DFT results

According to DFT (r2SCAN), an ordered alloy with B substituting for 1 of 16 Ge atoms in germanium (Ge) (Fd-3m) (neutral Ge15B cell of symmetry F-43m, in tension along [111], other stresses relaxed) has a transverse strain ε_[1-10] under an applied tensile strain of 1% of -0.2 %, a transverse strain ε_[1-10] under an applied tensile strain of 2.5% of -0.4 %, a transverse strain ε_[1-10] under an applied tensile strain of 5% of -0.8 %, a transverse strain ε_[1-10] under an applied tensile strain of 7.5% of -1.0 %, a transverse strain ε_[1-10] under an applied tensile strain of 10% of -1.3 % and a transverse strain ε_[1-10] under an applied tensile strain of 12.5% of -1.5 %.